Calculated properties

| Formula | Space group | Case | Method | Remark | Energy relative to the R3m structure [meV/atom] |
|---|---|---|---|---|---|
| 6H-silicon carbide | P6_3mc, no. 186 | initial structure: P63mc, variant 2 | DFT (LDA) | doubtful: it includes the strain energy of another functional's geometry | -0.85 |